Simulation summary

* tetragonal Li<sub>2</sub>ZnSnSe<sub>4</sub> in I-4: hybrid DFT (HSE06) calculated least direct gap 2.56 eV, calculated band gap with spin-orbit coupling 2.45 eV; vs experimental value: Li2ZnSnSe4 (monoclinic, Pc): band gap = 2.0 eV